Calculations on FrCsAg2Te2 in P-3m1 with PET-MAD-S 1.6 (machine-learned potential) yield a c44 of 9.68 GPa, a ν_H of 0.293, a speed of sound (longitudinal, polycrystalline) of 2.558 km s⁻¹, a transverse elastic wave velocity in the polycrystal of 1.384 km s⁻¹ and a θ_D^el of 136.0 K.
Calculations on Zr2NiZn in P4/mmm, No. 123 with SevenNet-0 (machine-learned potential) yield a c44 of 33.18 GPa, a ν_H of 0.432, a speed of sound (longitudinal, polycrystalline) of 4.624 km s⁻¹, a transverse elastic wave velocity in the polycrystal of 1.601 km s⁻¹ and a θ_D^el of 208.8 K.
With PBEsol, we obtain for BAl3Sb4 in P-4m2, No. 115 a c44 of 39.51 GPa, a ν_H of 0.274, an empirically predicted hardness H_V of 4.953 GPa, a speed of sound (longitudinal, polycrystalline) of 4.798 km s⁻¹, a transverse elastic wave velocity in the polycrystal of 2.679 km s⁻¹ and a θ_D^el of 298.6 K.
Calculations on Hf3MoRu2 in P4/mmm with HSE12s yield a c44 of 72.64 GPa, a ν_H of 0.320, a speed of sound (longitudinal, polycrystalline) of 4.785 km s⁻¹, a transverse elastic wave velocity in the polycrystal of 2.463 km s⁻¹ and a θ_D^el of 318.0 K.
Calculations on InB4PSb4 in I-4, No. 82 with PET-MAD-S 1.6 (machine-learned potential) yield a c44 of 78.72 GPa, a ν_H of 0.213, an empirically predicted hardness H_V of 9.735 GPa, a speed of sound (longitudinal, polycrystalline) of 5.461 km s⁻¹, a transverse elastic wave velocity in the polycrystal of 3.299 km s⁻¹ and a θ_D^el of 407.2 K.
Calculations on HfNb2Mo3 in P4/mmm with PET-OMAD-S (machine-learned potential) yield a c44 of 31.24 GPa, a ν_H of 0.387, a speed of sound (longitudinal, polycrystalline) of 4.659 km s⁻¹, a transverse elastic wave velocity in the polycrystal of 1.998 km s⁻¹ and a θ_D^el of 262.6 K.
Calculations on CaNiGa6 in P4/mmm, No. 123 with MACE-MPA-0 (machine-learned potential) yield a c44 of 29.39 GPa, a ν_H of 0.283, a speed of sound (longitudinal, polycrystalline) of 4.144 km s⁻¹, a transverse elastic wave velocity in the polycrystal of 2.281 km s⁻¹ and a θ_D^el of 286.3 K.
Calculations on In4PAs2Sb in P-42m with PBEsol yield a c44 of 32.58 GPa, a ν_H of 0.300, an empirically predicted hardness H_V of 3.748 GPa, a speed of sound (longitudinal, polycrystalline) of 3.995 km s⁻¹, a transverse elastic wave velocity in the polycrystal of 2.135 km s⁻¹ and a θ_D^el of 231.0 K.
Calculations on ordered LiMg0.5Zn0.5Bi in P-4m2, No. 115 with BLYP yield a c44 of 19.17 GPa, a ν_H of 0.229, a speed of sound (longitudinal, polycrystalline) of 3.079 km s⁻¹, a transverse elastic wave velocity in the polycrystal of 1.826 km s⁻¹ and a θ_D^el of 201.1 K.
With N12, we obtain for Na2CaSiSe4 in I-42m, No. 121 a c44 of 0.21 GPa.
With PET-MAD-S 1.6+D3(BJ) (machine-learned potential), we obtain for BeHg7SSe7 in P3m1, No. 156 a c44 of 13.06 GPa, a ν_H of 0.385, a speed of sound (longitudinal, polycrystalline) of 2.995 km s⁻¹, a transverse elastic wave velocity in the polycrystal of 1.297 km s⁻¹ and a θ_D^el of 145.0 K.
Calculations on MgYSn2 in P4/mmm, No. 123 with MACE-MPA-0 (machine-learned potential) yield a c44 of 27.84 GPa, a ν_H of 0.300, a speed of sound (longitudinal, polycrystalline) of 3.868 km s⁻¹, a transverse elastic wave velocity in the polycrystal of 2.066 km s⁻¹ and a θ_D^el of 236.2 K.
Calculations on CdSc2InN in P4/mmm, No. 123 with MACE-MPA-0 (machine-learned potential) yield a c44 of 49.42 GPa, a ν_H of 0.250, a speed of sound (longitudinal, polycrystalline) of 5.062 km s⁻¹, a transverse elastic wave velocity in the polycrystal of 2.921 km s⁻¹ and a θ_D^el of 367.4 K.
Calculations on HfAu in P4/nmm with PET-OMAD-S (machine-learned potential) yield a c44 of 87.61 GPa, a ν_H of 0.303, a speed of sound (longitudinal, polycrystalline) of 3.729 km s⁻¹, a transverse elastic wave velocity in the polycrystal of 1.982 km s⁻¹ and a θ_D^el of 247.8 K.
Calculations on Be3Mn3Se4Te2 in P3m1, No. 156 with MACE-MPA-0 (machine-learned potential) (remark: not the ground state) yield a c44 of 9.01 GPa, a ν_H of 0.349, a speed of sound (longitudinal, polycrystalline) of 3.708 km s⁻¹, a transverse elastic wave velocity in the polycrystal of 1.787 km s⁻¹ and a θ_D^el of 212.3 K.
Calculations on YNi3Ag2 in P6/mmm, No. 191 with SevenNet-l3i5 (machine-learned potential) yield a c44 of 36.15 GPa, a ν_H of 0.331, a speed of sound (longitudinal, polycrystalline) of 4.825 km s⁻¹, a transverse elastic wave velocity in the polycrystal of 2.427 km s⁻¹ and a θ_D^el of 318.8 K.
With EAM (force field), we obtain for Ni5Au in P4/mmm a c44 of 80.65 GPa, a ν_H of 0.338, a speed of sound (longitudinal, polycrystalline) of 4.446 km s⁻¹, a transverse elastic wave velocity in the polycrystal of 2.200 km s⁻¹ and a θ_D^el of 321.4 K.
With PBEsol, we obtain for HfGeN2O in I4mm, No. 107 a c44 of 17.50 GPa and a ν_H of 0.394.
Calculations on CdGaSbS in R3m, No. 160 with PET-MAD-S 1.6 (machine-learned potential) yield a c44 of 20.36 GPa, a ν_H of 0.298, a speed of sound (longitudinal, polycrystalline) of 4.019 km s⁻¹, a transverse elastic wave velocity in the polycrystal of 2.156 km s⁻¹ and a θ_D^el of 238.4 K.
With HISS, we obtain for VRu3 in Pm-3m, No. 221 a c44 of 214.0 GPa, a ν_H of 0.291, a speed of sound (longitudinal, polycrystalline) of 7.047 km s⁻¹, a transverse elastic wave velocity in the polycrystal of 3.825 km s⁻¹ and a θ_D^el of 540.0 K.
With PBEsol, we obtain for Mg2AuAg in Fm-3m a c44 of 59.29 GPa, a ν_H of 0.327, a speed of sound (longitudinal, polycrystalline) of 3.897 km s⁻¹, a transverse elastic wave velocity in the polycrystal of 1.974 km s⁻¹ and a θ_D^el of 254.4 K.
With PBEsol, we obtain for ZnIn2SnN4 in I-42m, No. 121 a c44 of 87.51 GPa, a ν_H of 0.319, a speed of sound (longitudinal, polycrystalline) of 5.676 km s⁻¹, a transverse elastic wave velocity in the polycrystal of 2.926 km s⁻¹ and a θ_D^el of 400.6 K.
Calculations on MgCu5 in P-62m, No. 189 with EAM (force field) yield a c44 of 28.11 GPa, a ν_H of 0.411, a speed of sound (longitudinal, polycrystalline) of 4.404 km s⁻¹, a transverse elastic wave velocity in the polycrystal of 1.712 km s⁻¹ and a θ_D^el of 239.0 K.
Calculations on SrPtZnAl2 in I4mm with PET-OMat-S (machine-learned potential) yield a c44 of 37.13 GPa, a ν_H of 0.323, a speed of sound (longitudinal, polycrystalline) of 3.935 km s⁻¹, a transverse elastic wave velocity in the polycrystal of 2.012 km s⁻¹ and a θ_D^el of 244.5 K.
With PET-MAD-S 1.6 (machine-learned potential), we obtain for ordered Sn0.25Ge0.75S2 in P-4, No. 81 a c44 of 24.42 GPa, a ν_H of 0.238, a speed of sound (longitudinal, polycrystalline) of 3.617 km s⁻¹, a transverse elastic wave velocity in the polycrystal of 2.122 km s⁻¹ and a θ_D^el of 238.5 K.
With PET-OMat-S (machine-learned potential), we obtain for VRuF6 in R-3, No. 148 a c44 of 43.80 GPa, a ν_H of 0.155, a speed of sound (longitudinal, polycrystalline) of 4.056 km s⁻¹, a transverse elastic wave velocity in the polycrystal of 2.591 km s⁻¹ and a θ_D^el of 356.2 K.